Computed values

When ordered Mg0.125Cd0.875S (P3m1) is calculated with DFT (PBEsol), the formation energy is -0.74 eV/atom.

When CaRh3SnGe (P-6m2) is calculated with DFT (r2SCAN), the formation energy is -0.65 eV/atom.

We ran PET-MAD-S 1.6 (machine-learned potential) on CsRbSb2STe3 (P1) and found that its formation energy is -0.70 eV/atom.

We ran rVV10 on Sn3O2I2 (C2/m) and found that its formation energy is -1.01 eV/atom.

When HfAg (P21/m) is calculated with MACE-MPA-0 (machine-learned potential), the formation energy is 0.03 eV/atom.

When CoNi3Pt2 (P3m1) is calculated with DFT-LDA (remark: doubtful: it includes the strain energy of another functional's geometry), the formation energy is 0.10 eV/atom.

When ordered KTe0.5Se1.5 (Cc) is calculated with DFT (PBEsol), the formation energy is -0.67 eV/atom.

We ran hybrid DFT (HSE06) on TlInBi2O8 (C2/m) and found that its formation energy is -0.67 eV/atom.

We ran DFT (r2SCAN) on MnGe4S2Se3 (R3m) (remark: not the ground state) and found that its formation energy is -0.31 eV/atom.

When TiAl5 (R-3c) is calculated with AM05 (remark: doubtful: it includes the strain energy of another functional's geometry), the formation energy is -0.21 eV/atom.

We ran r2SCAN+SOC on Y6Sb3Te2Se (C2/m) and found that its formation energy is -1.59 eV/atom.

When ScCuPtSn (F-43m) is calculated with OFR2, the formation energy is -0.68 eV/atom.